With HSE06, we obtain for MgHgPb2S2Se2 (space group P2/m) (remark: doubtful: the cell and its end members may not have kept one structure) an energy of mixing ΔE_mix (reference states: MgPbSSe and HgPbSSe, both in space group P2/m) of 27.45 meV per atom.